{"compound": "Sb₂TeSe₂", "space_group": "Pnma, No. 62", "method": "r2SCAN+D4", "compression modulus [GPa]": 19}
{"compound": "Be₂Ge₅N₈", "space_group": "C2/m, No. 12", "method": "DFT (r2SCAN)", "mean atomic volume [Å^3/atom]": 10.5}